Computed values

Q: What does r²SCAN give for CuSc2TaN4 [P21/c]?
A: The formation energy is -1.47 eV/atom.

Q: What does r²SCAN give for a (010) slab of YCoSi2 [P21/m]?
A: The work function is 4.07 eV.

Task: estimate the r2SCAN+rVV10 result for Ga2Se [Pc].
Answer: magnetic moment 0.00 μB/atom

Task: estimate the r²SCAN result for Mg2SiO4 [Cmmm].
Answer: shear modulus 112 GPa and Young's modulus 270 GPa
Experiment gives Mg2SiO4 (orthorhombic, Pnma) a Young's modulus of 201 GPa (polycrystal, 293 K). Experiment gives Mg2SiO4 (α, olivine, Pnma) a shear modulus of 81.1 GPa (ultrasonic).

Q: What does r²SCAN give for a (201) slab of VRh [P4/mmm]?
A: The surface energy is 2.71 J/m2.

Task: estimate the r²SCAN result for CaAl5P3 [P21/m].
Answer: formation energy -0.61 eV/atom

Q: What does r2SCAN0 give for K3LuF6 [P21/c]?
A: The calculated band gap is 9.64 eV.

Task: estimate the r²SCAN result for InMo2N3 [R3m].
Answer: magnetic moment 0.00 μB/atom

Task: estimate the r²SCAN result for CsRb2NaRu2O8 [P-3m1].
Answer: magnetic moment 0.00 μB/atom

Q: What does r²SCAN give for a (012) slab of LuReN3 [Pnma]?
A: The work function is 4.39 eV.

Task: estimate the r²SCAN result for Zr3O [P6222].
Answer: bulk modulus 133 GPa

Q: What does PBEsol+DMFT at 600 K with a fixed double counting, paramagnetic give for Co5AlSi2 [Pbam]?
A: The paramagnet's gap by DMFT is 0.0 eV, the mass enhancement by DMFT is 1.60, the electronic heat capacity coefficient γ by DMFT, per formula unit is 36.5 mJ/(mol K²), the largest instantaneous local moment along one axis by DMFT is 1.42 μB and the paramagnet's largest lasting local moment along one axis by DMFT is 0.34 μB.

Q: What does r²SCAN give for Nb6GaC4 [Cmcm]?
A: The formation energy is -0.64 eV/atom.

Task: estimate the r²SCAN result for K2Fe2Si2O7(O2) [P-1].
Answer: shear modulus 24 GPa and Young's modulus 58 GPa

Task: estimate the HSE06 result for KAsTeO6 [P312].
Answer: calculated band gap 4.98 eV

Task: estimate the r2SCAN+U+rVV10 result for FeSeF7 [C2].
Answer: volume 14.1 Å³/atom

Task: estimate the r²SCAN result for FeCuC [C2/m].
Answer: density 6.66 g/cm³, energy above competing phases 57 meV/atom, cohesive energy 5.33 eV/atom and states at Fermi level 0.30 per eV per atom

Task: estimate the r2SCAN+U result for CsCr2OsO6 [P312].
Answer: shear modulus 25 GPa and Young's modulus 65 GPa

Q: What does r²SCAN give for VCuSi [C2/c] (remark: the magnetic order is undecided)?
A: The magnetic moment is 0.06 μB/atom.

Task: estimate the r²SCAN result for Nb3Ru [P4/mmm].
Answer: shear modulus 84 GPa and Young's modulus 222 GPa

Q: What does r²SCAN give for LaFeSi2 [Cmcm]?
A: The formation energy is -0.58 eV/atom.

Task: estimate the r2SCAN+rVV10 result for HfSe [Pnma].
Answer: magnetic moment 0.00 μB/atom

Q: What does r2SCAN+U+rVV10 give for MoBr2F2 [Cmce]?
A: The volume is 23.3 Å³/atom.

Q: What does r2SCAN+U give for the (11-2) surface of CrTc2O2F7 [C2/c]?
A: The surface energy is 1.06 J/m2.